## amorphous SiO2 surface bearing 4.1 OH groups per nm², reaction Ru(tmm)(CO)3 → Ru(tmm)(CO)2* + CO (Ru(tmm)(CO)3 = tricarbonyl(trimethylenemethane)ruthenium) at a full inhibitor layer of acetic acid (bound by AcOH + OH* → C2H3O2* + H2O; 3.4 per nm²), at a gas pressure of 10 Pa, in a 1.45 nm² simulation cell
transition-state theory on ωB97M-V//r²SCAN+rVV10 results
remark: not checked against measurements; from a constrained structure, not a true saddle; one patch of a glass that a learned potential made; the constraint may raise the top; the slab has a lower form; with estimated vibrations
log10 of the net turnover frequency in s⁻¹ at 150 °C, neglecting competing reactions: -14.7
log10 of the net turnover frequency in s⁻¹ at 250 °C, neglecting competing reactions: -12.2
log10 of the net turnover frequency in s⁻¹ at 350 °C, neglecting competing reactions: -10.5

## a-Si3N4 with an areal density of 4.3 per nm² for NH2 and 4.3 per nm² for NH, reaction NH2* + CF3C2H4SH → C3H4F3S* + NH3, at a gas pressure of 10 Pa, in a 1.16 nm² simulation cell
transition-state theory on rev-vdW-DF2//r²SCAN+rVV10 results
remark: this method missed its lab check on sticking probabilities; its edge-sharing tetrahedra may be unusually reactive; one patch of a glass that a learned potential made; the slab has a lower form
log10 of the net turnover frequency in s⁻¹ at 150 °C, neglecting competing reactions: -5.1
log10 of the net turnover frequency in s⁻¹ at 250 °C, neglecting competing reactions: -4.5
log10 of the net turnover frequency in s⁻¹ at 350 °C, neglecting competing reactions: -4.0
log10 of the net turnover frequency in s⁻¹ at 450 °C, neglecting competing reactions: -3.7

## amorphous Al2O3 surface bearing 7.2 OH groups per nm², reaction SiMe3Cl → SiC3H9* + Cl* (SiMe3Cl = chlorotrimethylsilane), at a gas pressure of 10 Pa, in a 1.11 nm² simulation cell
transition-state theory on rev-vdW-DF2//r²SCAN+rVV10 results
remark: this method missed its lab check on sticking probabilities; one patch of a glass that a learned potential made; the product can fall back, so it assumes a further step that takes 1 s; the slab has a lower form; with estimated vibrations
log10 of the net turnover frequency in s⁻¹ at 150 °C, neglecting competing reactions: -6.3
log10 of the net turnover frequency in s⁻¹ at 250 °C, neglecting competing reactions: -7.8
log10 of the net turnover frequency in s⁻¹ at 350 °C, neglecting competing reactions: -8.9
log10 of the net turnover frequency in s⁻¹ at 450 °C, neglecting competing reactions: -9.7

## clean Ru(0001), reaction [C5H14NSi]* + HfCp(OMe)3 → OMe* + [C5H14NSi]Hf(C5H5)(OMe)2* (HfCp(OMe)3 = (cyclopentadienyl)trimethoxohafnium) at a full inhibitor layer of (dimethylamino)trimethylsilane (bound by SiMe3(NMe2) → SiC5H14N* + ½ H2; 1.9 per nm²), at a gas pressure of 10 Pa, in a 1.57 nm² simulation cell
transition-state theory on rev-vdW-DF2//r²SCAN+rVV10 results
remark: not checked against measurements; an unconfirmed saddle; the product can fall back, so it assumes a further step that takes 1 s; with estimated vibrations
log10 of the net turnover frequency in s⁻¹ at 150 °C, neglecting competing reactions: -28.7
log10 of the net turnover frequency in s⁻¹ at 250 °C, neglecting competing reactions: -27.0
log10 of the net turnover frequency in s⁻¹ at 350 °C, neglecting competing reactions: -25.8